Within PBEsol, F at the asymmetric 52.2° grain boundary (3 -4 0)/(2 -11 10) (Σ75) in fcc Rh (lowest arrangement found, 3.69 solute atoms per nm²) (remark: not checked against measurements; the solute changed the boundary's structure) is found to have a segregation energy from its most stable site in bulk Rh, mean per solute atom (negative if bound) of -2.29 eV.